First-principles data

[HSE] (010)-oriented Sc6NiGa5 surface (Cmmm, #65), 20.8 Å thick film (remark: doubtful: it includes the strain energy of another functional's geometry): E_surf = 1.17 J m-2
[HSE] (10-10)-oriented NiZn2Al6 surface (P-62m, #189), 11.9 Å thick film (remark: doubtful: it includes the strain energy of another functional's geometry): E_surf = 0.89 J m-2